DFT results

* tetragonal Hf0.75Zr0.25O2 (P42/nmc) whose O sites are 6.25% vacant, uncompensated, zero external stress, random alloy modelled by one Hf24Zr8O60 SQS: r2SCAN (remark: not checked against measurements; the tetragonal cell is distorted, and is tetragonal only on average) shortest pseudocubic lattice parameter 5.065 Å, intermediate edge length of the pseudocubic cell 5.072 Å, maximum pseudocubic lattice parameter 5.181 Å
* reaction SiCl2I* → SiCl2* + I* on Si-terminated ZrSi2(021) (axes c < a < b): rev-vdW-DF2 Si-I bond length in the transition state (breaking bond) 3.17 Å, transition-state imaginary-mode wavenumber with immobile slab atoms, sign dropped 29 cm^-1, net adsorbate charge at the transition state from Bader analysis -0.69 e, ΔZPE‡ (forward) -0.02 eV
* polar o-phase (Pca21) Hf0.5Zr0.5O2 (111) film with 5 layers of metal ions and vacuum on both sides, polarization along the c axis, alternating Hf/Zr layers, per 45 Å² surface cell: 2 adsorbed H2O per side, 1 H⁺ moved from the positive to the negative side: r2SCAN+rVV10 (remark: not checked against measurements) diagonal component of the surface stress tensor along the 7.14 Å cell edge (tension positive) 2.45 N/m, surface stress ⊥ 7.14 Å cell edge (+ tensile, − compressive) 1.40 N/m, absolute shear surface stress along the 7.14 Å lattice vector 0.49 N/m
* Ta4N5 (I4/m), Si substitutional on N, lowest of the nonequivalent sites, elemental-reference or zero-vacancy-energy bounds for the rich limits, equilibrium with other compounds disregarded: r2SCAN (remark: not checked against measurements) dissolution energy of Si from bulk Si (Ta-rich) 2.83 eV, dissolution energy of Si from bulk Si (N-rich) 4.40 eV
* clean RuAl(110), surface Al atom (bonded to 6 Ru and 3 Al, and to O of the adsorbate; level with the adsorbate-free surface's top heavy atom) beside reacted HCOOH (split into CHO2 (on Al and Ru) and H (on Ru)), 1.00 nm⁻² coverage: RPBE ΔSCF on r2SCAN+rVV10 geometries (remark: its lab check passed, but had no case like this; its calibration, in a metal, may not carry over; other products may be lower) Al 2p3/2 XPS peak position on a Fermi-referenced binding-energy scale calibrated with one measured line 72.40 eV
* Mo2N (I41/amd): TASK (remark: not checked against measurements; the lattice has imaginary phonons at 295 K in one or more functionals) ballistic-limit conductance per cross-sectional area, current crossing the (001) plane 0.845 ×10¹⁵ S/m², ballistic-limit conductance per cross-sectional area, current crossing the (100) plane 0.924 ×10¹⁵ S/m², ballistic-limit conductance per cross-sectional area, current crossing the (110) plane 0.915 ×10¹⁵ S/m², ballistic-limit conductance per cross-sectional area, current crossing the (101) plane 0.917 ×10¹⁵ S/m², ballistic-limit conductance per cross-sectional area, current crossing the (111) plane 0.919 ×10¹⁵ S/m², mean ballistic G/A, averaged over all planes 0.909 ×10¹⁵ S/m²
* uncovered Rh(111) surface, reaction OMe* → O* + CH3* (ligand's decomposition on a metal; following MeOH → OMe* + H), cell cross-section 0.99 nm² parallel to the surface: r2SCAN+rVV10 (remark: r2SCAN+rVV10's magnetism here may be an artefact) forward reaction barrier, E_a,fwd 1.47 eV, reverse barrier height E_b,rev 1.48 eV
* gas-phase reaction Mg(C5Me5)2 → Mg(C5Me5) + C5Me5: r2SCAN-D4//PBE0-D3(BJ) (remark: not checked against measurements) bond-breaking enthalpy at 298 K 288.6 kJ mol⁻¹